DFT results

| crystal | symmetry | method | net magnetic moment μ [Bohr magnetons per atom] |
|---|---|---|---|
| Al$_{2}$ZrSc | R3m | r²SCAN | 0.1 |
| Pb$_{4}$Ba$_{3}$Te$_{5}$Se$_{2}$ | I4/mmm | r2SCAN+rVV10 | 0.0 |